Calculated properties

Crystal  System  Theory  Remark  Result
carbon-bridged OSG (SiCOH) with bridging CH₂:O = 1:3 (model Si₃₂C₁₆O₄₈H₃₂)  one NH3 molecule  transition-state theory on rev-vdW-DF2 on r²SCAN+rVV10 geometries  not checked against measurements; the glass is a bond-switching model; uncertain by an order of magnitude or more; a real film may be far more permeable; in some cells a lower path may be missing, or the top is approximate, as no saddle converged, or what the saddle joins is unconfirmed  base-10 logarithm of the dilute-gas permeability P in mol/(m s Pa) at 200 °C, median across 5 cells -20.6; base-10 logarithm of the dilute-gas permeability P in mol/(m s Pa) at 400 °C, median across 5 cells -18.8
BPSG dielectric containing three boron and two phosphorus atoms per 14 silicon atoms (represented by Si₂₈B₆P₄O₇₅)  one CH4 molecule, one cell's bottleneck, ring composition 7 Si, 1 B, 3 P, 11 O, center 2.22 Å from the nearest unperturbed host atom, shortest guest–host distance 2.15 Å (H–O)  transition-state theory on r²SCAN+rVV10  not checked against measurements; the glass is a bond-switching model; uncertain by an order of magnitude or more; a real film may be far more permeable  log_10 of the 25 °C dilute-gas permeability through that cell, expressed in mol s⁻¹ m⁻¹ Pa⁻¹ -31.6; log_10 of the 200 °C dilute-gas permeability through that cell, expressed in mol s⁻¹ m⁻¹ Pa⁻¹ -25.4; log_10 of the 400 °C dilute-gas permeability through that cell, expressed in mol s⁻¹ m⁻¹ Pa⁻¹ -22.2; log_10 of the 900 °C dilute-gas permeability through that cell, expressed in mol s⁻¹ m⁻¹ Pa⁻¹ -18.8
amorphous Si4O5N2  one CO molecule  transition-state theory on PBE0-D3(BJ) on r²SCAN+rVV10 geometries  not checked against measurements; a learned potential made the glass; for the intact gas, which may also react with the glass; uncertain by an order of magnitude or more; a real film may be far more permeable  base-10 logarithm of the dilute-gas permeability P in mol/(m s Pa) at 25 °C, median across 5 cells -44.1; base-10 logarithm of the dilute-gas permeability P in mol/(m s Pa) at 200 °C, median across 5 cells -33.6; base-10 logarithm of the dilute-gas permeability P in mol/(m s Pa) at 400 °C, median across 5 cells -28.1; base-10 logarithm of the dilute-gas permeability P in mol/(m s Pa) at 900 °C, median across 5 cells -22.6
organosilicate glass (SiCOH) with two methyl groups to three Si (modelled as Si27C18O45H54)  one HF molecule  transition-state theory on rev-vdW-DF2 on r²SCAN+rVV10 geometries  not checked against measurements; the glass is a bond-switching model; may hold only below about 10^3 Pa; uncertain by an order of magnitude or more; a real film may be far more permeable; in some cells what the saddle joins is unconfirmed, or a lower path may be missing, or the top is approximate, as no saddle converged, or the gas only turns or shifts at the saddle, or one of the path's saddles is unconfirmed, so the barrier may be too low  base-10 logarithm of the dilute-gas permeability P in mol/(m s Pa) at 25 °C, median across 5 cells -11.5
amorphous SiO2 of low density  one Kr atom  transition-state theory on r²SCAN on r²SCAN+rVV10 geometries  not checked against measurements; the glass is a bond-switching model; uncertain by an order of magnitude or more; a real film may be far more permeable  base-10 logarithm of the dilute-gas permeability P in mol/(m s Pa) at 200 °C, median across 5 cells -18.1; base-10 logarithm of the dilute-gas permeability P in mol/(m s Pa) at 400 °C, median across 5 cells -16.9; base-10 logarithm of the dilute-gas permeability P in mol/(m s Pa) at 900 °C, median across 5 cells -15.6
amorphous TiSi₂O₆ network  one H2 molecule  transition-state theory on r²SCAN+rVV10  not checked against measurements; a learned potential made the glass; uncertain by an order of magnitude or more; a real film may be far more permeable  base-10 logarithm of the dilute-gas permeability P in mol/(m s Pa) at 25 °C, median across 5 cells -20.4; base-10 logarithm of the dilute-gas permeability P in mol/(m s Pa) at 200 °C, median across 5 cells -17.6; base-10 logarithm of the dilute-gas permeability P in mol/(m s Pa) at 400 °C, median across 5 cells -16.2; base-10 logarithm of the dilute-gas permeability P in mol/(m s Pa) at 900 °C, median across 5 cells -14.7
Si₃₀B₈O₇₂ glass (a borosilicate with cation ratio B:Si = 4:15)  one Ar atom  transition-state theory on PBE0-D3(BJ) on r²SCAN+rVV10 geometries  not checked against measurements; the glass is a bond-switching model; uncertain by an order of magnitude or more; a real film may be far more permeable  base-10 logarithm of the dilute-gas permeability P in mol/(m s Pa) at 200 °C, median across 5 cells -24.8; base-10 logarithm of the dilute-gas permeability P in mol/(m s Pa) at 400 °C, median across 5 cells -21.6; base-10 logarithm of the dilute-gas permeability P in mol/(m s Pa) at 900 °C, median across 5 cells -18.4
fluorosilicate glass (SiOF) with 7% F (modelled as Si36F8O68)  one HF molecule  transition-state theory on rev-vdW-DF2 on r²SCAN+rVV10 geometries  not checked against measurements; the glass is a bond-switching model; may hold only below about 10^4 Pa; uncertain by an order of magnitude or more; a real film may be far more permeable; in some cells the gas only turns or shifts at the saddle  base-10 logarithm of the dilute-gas permeability P in mol/(m s Pa) at 25 °C, median across 5 cells -15.6
organosilicate glass (SiCOH) with one methyl group to three Si (modelled as Si30C10O55H30)  one H2 molecule  transition-state theory on r²SCAN on r²SCAN+rVV10 geometries  not checked against measurements; the glass is a bond-switching model; uncertain by an order of magnitude or more; a real film may be far more permeable; in some cells the gas only turns or shifts at the saddle, or the top is approximate, as no saddle converged  base-10 logarithm of the dilute-gas permeability P in mol/(m s Pa) at 25 °C, median across 5 cells -17.4; base-10 logarithm of the dilute-gas permeability P in mol/(m s Pa) at 200 °C, median across 5 cells -15.5; base-10 logarithm of the dilute-gas permeability P in mol/(m s Pa) at 400 °C, median across 5 cells -14.6
C₉₆H₅₄ model of a-C:H at 36 at% H  one H2 molecule, bottleneck of a single cell, C21 ring, center 1.46 Å from nearest unperturbed host atom, min. contact H–H 1.82 Å  transition-state theory on r²SCAN+rVV10  this method missed its lab check on average over such films; the glass is a bond-switching model; uncertain by an order of magnitude or more; a real film may be far more permeable  log_10 of the 25 °C dilute-gas permeability through that cell, expressed in mol s⁻¹ m⁻¹ Pa⁻¹ -24.9; log_10 of the 200 °C dilute-gas permeability through that cell, expressed in mol s⁻¹ m⁻¹ Pa⁻¹ -20.4; log_10 of the 400 °C dilute-gas permeability through that cell, expressed in mol s⁻¹ m⁻¹ Pa⁻¹ -18.2
amorphous hydrogenated silicon carbide (a-SiC:H) containing 42 at.% hydrogen (Si₄₀C₄₄H₆₀ model)  one CO molecule  transition-state theory on rev-vdW-DF2 on r²SCAN+rVV10 geometries  not checked against measurements; the glass is a bond-switching model; for the intact gas, which may also react with the glass; uncertain by an order of magnitude or more; a real film may be far more permeable; in some cells a lower path may be missing  base-10 logarithm of the dilute-gas permeability P in mol/(m s Pa) at 25 °C, median across 5 cells -46.7; base-10 logarithm of the dilute-gas permeability P in mol/(m s Pa) at 200 °C, median across 5 cells -35.2; base-10 logarithm of the dilute-gas permeability P in mol/(m s Pa) at 400 °C, median across 5 cells -29.3
amorphous HfSiO4  one N2 molecule, at one cell's bottleneck, in a ring of 3 Hf, 4 Si and 7 O atoms, centred 1.52 Å from the nearest atom of the undisturbed glass, closest contact N to Hf 2.27 Å  transition-state theory on r²SCAN+rVV10  not checked against measurements; a learned potential made the glass; uncertain by an order of magnitude or more; a real film may be far more permeable  log_10 of the 25 °C dilute-gas permeability through that cell, expressed in mol s⁻¹ m⁻¹ Pa⁻¹ -47.0; log_10 of the 200 °C dilute-gas permeability through that cell, expressed in mol s⁻¹ m⁻¹ Pa⁻¹ -35.5; log_10 of the 400 °C dilute-gas permeability through that cell, expressed in mol s⁻¹ m⁻¹ Pa⁻¹ -29.5; log_10 of the 900 °C dilute-gas permeability through that cell, expressed in mol s⁻¹ m⁻¹ Pa⁻¹ -23.5
amorphous carbon-doped silicon oxide (SiCOH) with a methyl/Si molar ratio of unity (represented by Si₂₂C₂₂O₃₃H₆₆)  one Xe atom, at the bottleneck in one periodic cell, closest contact 2.87 Å between Xe of the gas and H of the glass, opening centred 1.53 Å from the nearest atom of the undisturbed structure  transition-state theory on r²SCAN+rVV10  not checked against measurements; the glass is a bond-switching model; what the saddle joins is unconfirmed; one of the path's saddles is unconfirmed, so the barrier may be too low; a lower path may be missing; the top is approximate, as no saddle converged; uncertain by an order of magnitude or more; a real film may be far more permeable  log_10 of the 25 °C dilute-gas permeability through that cell, expressed in mol s⁻¹ m⁻¹ Pa⁻¹ -21.0; log_10 of the 200 °C dilute-gas permeability through that cell, expressed in mol s⁻¹ m⁻¹ Pa⁻¹ -18.5; log_10 of the 400 °C dilute-gas permeability through that cell, expressed in mol s⁻¹ m⁻¹ Pa⁻¹ -17.1
amorphous SiOCN with 11% H (modelled as Si40O40N18C10H14)  one HF molecule, at one cell's bottleneck, centred 2.74 Å from the nearest atom of the undisturbed glass, closest contact H to O 2.33 Å  transition-state theory on r²SCAN+rVV10  not checked against measurements; the glass is a bond-switching model; for the intact gas, which may also react with the glass; uncertain by an order of magnitude or more; a real film may be far more permeable  log_10 of the 200 °C dilute-gas permeability through that cell, expressed in mol s⁻¹ m⁻¹ Pa⁻¹ -10.5; log_10 of the 400 °C dilute-gas permeability through that cell, expressed in mol s⁻¹ m⁻¹ Pa⁻¹ -11.3
amorphous Al₂SiO₅ network  one triplet O2 molecule, at the bottleneck of one cell, ring of 4 Al, 2 Si and 6 O atoms, centered 1.46 Å from the nearest atom of the unperturbed glass, shortest contact O–O 2.38 Å  transition-state theory on r²SCAN+rVV10  not checked against measurements; a learned potential made the glass; the search can miss sites where the gas takes an electron or reacts; uncertain by an order of magnitude or more; a real film may be far more permeable  log_10 of the 25 °C dilute-gas permeability through that cell, expressed in mol s⁻¹ m⁻¹ Pa⁻¹ -56.6; log_10 of the 200 °C dilute-gas permeability through that cell, expressed in mol s⁻¹ m⁻¹ Pa⁻¹ -41.5; log_10 of the 400 °C dilute-gas permeability through that cell, expressed in mol s⁻¹ m⁻¹ Pa⁻¹ -33.7; log_10 of the 900 °C dilute-gas permeability through that cell, expressed in mol s⁻¹ m⁻¹ Pa⁻¹ -25.8
amorphous Al₃O₃N network  one Ar atom, diffusion bottleneck of a single cell, ring with 6 Al, 2 N and 4 O, center 0.66 Å from the nearest atom of the guest-free host, shortest contact d(Ar–Al) = 2.27 Å  transition-state theory on r²SCAN+rVV10  not checked against measurements; a learned potential made the glass; bonds of the glass change; uncertain by an order of magnitude or more; a real film may be far more permeable  log_10 of the 25 °C dilute-gas permeability through that cell, expressed in mol s⁻¹ m⁻¹ Pa⁻¹ -108.7; log_10 of the 200 °C dilute-gas permeability through that cell, expressed in mol s⁻¹ m⁻¹ Pa⁻¹ -73.6; log_10 of the 400 °C dilute-gas permeability through that cell, expressed in mol s⁻¹ m⁻¹ Pa⁻¹ -55.8
amorphous AlN network  one Ne atom  transition-state theory on rev-vdW-DF2 on r²SCAN+rVV10 geometries  not checked against measurements; a learned potential made the glass; uncertain by an order of magnitude or more; a real film may be far more permeable  base-10 logarithm of the dilute-gas permeability P in mol/(m s Pa) at 25 °C, median across 5 cells -86.3; base-10 logarithm of the dilute-gas permeability P in mol/(m s Pa) at 200 °C, median across 5 cells -59.7; base-10 logarithm of the dilute-gas permeability P in mol/(m s Pa) at 400 °C, median across 5 cells -46.2
OH-containing amorphous SiO₂ (OH/Si molar ratio 1/6, cell composition Si₃₆O₇₅H₆)  one HF molecule, at one cell's limiting aperture, a ring window of 9 Si and 9 O atoms, centered 2.63 Å from the closest atom of the undeformed glass, nearest contact H–O 1.72 Å  transition-state theory on r²SCAN+rVV10  not checked against measurements; the glass is a bond-switching model; a lower path may be missing; uncertain by an order of magnitude or more; a real film may be far more permeable  log_10 of the 200 °C dilute-gas permeability through that cell, expressed in mol s⁻¹ m⁻¹ Pa⁻¹ -12.1; log_10 of the 400 °C dilute-gas permeability through that cell, expressed in mol s⁻¹ m⁻¹ Pa⁻¹ -12.8
hydrogenated amorphous silicon carbonitride (SiCN:H) with 39% H (modelled as Si36N22C28H54)  one NH3 molecule  transition-state theory on rev-vdW-DF2 on r²SCAN+rVV10 geometries  not checked against measurements; the glass is a bond-switching model; may hold only below about 10^4 Pa; uncertain by an order of magnitude or more; a real film may be far more permeable; in some cells a lower path may be missing  base-10 logarithm of the dilute-gas permeability P in mol/(m s Pa) at 25 °C, median across 5 cells -21.8
phosphosilicate glass with one P to eight Si (modelled as Si32P4O74)  one NH3 molecule, at one cell's bottleneck, in a ring of 11 Si, 1 P and 12 O atoms, centred 1.79 Å from the nearest atom of the undisturbed glass, closest contact N to Si 1.94 Å  transition-state theory on r²SCAN+rVV10  not checked against measurements; the glass is a bond-switching model; uncertain by an order of magnitude or more; a real film may be far more permeable  log_10 of the 200 °C dilute-gas permeability through that cell, expressed in mol s⁻¹ m⁻¹ Pa⁻¹ -18.4; log_10 of the 400 °C dilute-gas permeability through that cell, expressed in mol s⁻¹ m⁻¹ Pa⁻¹ -17.7; log_10 of the 900 °C dilute-gas permeability through that cell, expressed in mol s⁻¹ m⁻¹ Pa⁻¹ -16.9
Si₄₆N₃₂C₂₆H₂₈ model of a-SiCN:H at 21 at% H  one NH3 molecule, at the bottleneck of a single glass model, ring made of 9 Si, 3 C and 6 N, centered 1.9 Å from the nearest atom of the undeformed glass, closest gas–glass pair H–H at 1.66 Å  transition-state theory on r²SCAN+rVV10  not checked against measurements; the glass is a bond-switching model; for the intact gas, which may also react with the glass; uncertain by an order of magnitude or more; a real film may be far more permeable  log_10 of the 200 °C dilute-gas permeability through that cell, expressed in mol s⁻¹ m⁻¹ Pa⁻¹ -30.1; log_10 of the 400 °C dilute-gas permeability through that cell, expressed in mol s⁻¹ m⁻¹ Pa⁻¹ -25.8
amorphous Al2O3  one H2O molecule  transition-state theory on rev-vdW-DF2 on r²SCAN+rVV10 geometries  not checked against measurements; a learned potential made the glass; may hold only below about 10^-6 Pa; for the intact gas, which may also react with the glass; may be too low, as a cell with no path isn't counted; uncertain by an order of magnitude or more; a real film may be far more permeable; in some cells the gas reacts beyond the saddle, or a lower path may be missing  log10 of the permeability in mol/(m s Pa) (dilute gas, 25 °C, median from one cell) -56.4
amorphous HfO₂ network  one He atom  transition-state theory on PBE0-D3(BJ) on r²SCAN+rVV10 geometries  not checked against measurements; a learned potential made the glass; uncertain by an order of magnitude or more; a real film may be far more permeable; in some cells the top is approximate, as no saddle converged  base-10 logarithm of the dilute-gas permeability P in mol/(m s Pa) at 25 °C, median across 5 cells -45.5; base-10 logarithm of the dilute-gas permeability P in mol/(m s Pa) at 200 °C, median across 5 cells -33.7; base-10 logarithm of the dilute-gas permeability P in mol/(m s Pa) at 400 °C, median across 5 cells -27.7
non-crystalline silicon oxycarbide containing 9 atom % C but no H (simulation cell Si₄₂C₁₀O₆₄)  one NH3 molecule, at one cell's limiting aperture, a ring window of 9 Si, 2 C and 7 O atoms, centered 1.57 Å from the closest atom of the undeformed glass, nearest contact H–O 1.70 Å  transition-state theory on r²SCAN+rVV10  not checked against measurements; the glass is a bond-switching model; may hold only below about 10^-3 Pa; for the intact gas, which may also react with the glass; uncertain by an order of magnitude or more; a real film may be far more permeable  log_10 of the 25 °C dilute-gas permeability through that cell, expressed in mol s⁻¹ m⁻¹ Pa⁻¹ -48.8
amorphous TiO₂ network  one Ne atom  transition-state theory on r²SCAN+rVV10  not checked against measurements; a learned potential made the glass; uncertain by an order of magnitude or more; a real film may be far more permeable; in some cells the barrier is only a lower bound for its path, or the top is approximate, as no saddle converged  base-10 logarithm of the dilute-gas permeability P in mol/(m s Pa) at 25 °C, median across 5 cells -47.2; base-10 logarithm of the dilute-gas permeability P in mol/(m s Pa) at 200 °C, median across 5 cells -35.0; base-10 logarithm of the dilute-gas permeability P in mol/(m s Pa) at 400 °C, median across 5 cells -28.8
amorphous SiBCN with 8 at.% H (Si₂₈B₂₄N₅₄C₈H₁₀ model)  one Ne atom, at one cell's limiting aperture, a ring window of 4 Si, 3 B and 7 N atoms, centered 1.85 Å from the closest atom of the undeformed glass, nearest contact Ne–N 2.25 Å  transition-state theory on r²SCAN+rVV10  not checked against measurements; the glass is a bond-switching model; uncertain by an order of magnitude or more; a real film may be far more permeable  log_10 of the 25 °C dilute-gas permeability through that cell, expressed in mol s⁻¹ m⁻¹ Pa⁻¹ -41.3; log_10 of the 200 °C dilute-gas permeability through that cell, expressed in mol s⁻¹ m⁻¹ Pa⁻¹ -31.3; log_10 of the 400 °C dilute-gas permeability through that cell, expressed in mol s⁻¹ m⁻¹ Pa⁻¹ -26.2